Ti2HgI4 [C2/m] / r²SCAN (remark: doubtful: the gap is so narrow that the bands may be crossed or inverted) / theoretical band gap: 0.10 eV
Li2Be2PAs [P4mm] / AK13 / hole mass (harmonic mean over directions): 0.409 m_e
ScInSe2 [P63/mmc], -1% biaxial strain in the (0001) plane / GGA-PBEsol / volume: 23.8 Å³/atom
BeAg2SnSe4 [I-42m] / r²SCAN / density: 5.593 g/cm³ / mean distance to the nearest neighbour: 2.400 Å / lattice constant a: 5.552 Å / lattice constant c: 12.70 Å / mean distance from the Se site to its first shell of neighbours: 2.267 Å
CuIn [P63/mmc], +1.5% uniaxial strain along [1-100] / LDA (remark: doubtful: the k-mesh, or the interpolation on it, may be too coarse; without LO-TO splitting) / highest zone-center phonon: 264 cm-1
CaCdSn [P6_3mc], constrained to the SrCdSn lattice / MACE-MPA-0 (machine-learned potential) (remark: without LO-TO splitting) / highest zone-center phonon: 148 cm-1
HfNb3C2N2 [Pmmm] / GGA-PBEsol / volume: 11.0 Å³/atom
trilithium nitride (Li3N) [Pm-3m], under uniaxial strain of +3% in the [001] direction, other dimensions fixed / LDA / energy relative to the unstrained cell: 4.493 meV/atom / uniaxial stress, positive in tension: 3.213 GPa
CdGaAsS [R3m] / HSE / formation energy: -0.60 eV/atom
Sr2Au3Ge [R-3m] / MACE-MPA-0 (machine-learned potential) / shear modulus (Hill average): 15.05 GPa / Young's modulus (Hill average): 41.00 GPa / elastic constant C11: 74.51 GPa / elastic constant C12: 35.59 GPa / elastic constant C13: 39.69 GPa / elastic constant C33: 68.08 GPa
Ta2V2WCr [P4mm] / MS1 / density of states within about 0.4 eV of the Fermi level: 1.077 states/eV per atom / energy of mixing from Ta4WCr and V4WCr in the P4/mmm structure: 12.10 meV/atom
ZnSe2C2O6F6 [R-3] / r2SCAN+D3(BJ) / electron effective mass: 0.96 m_e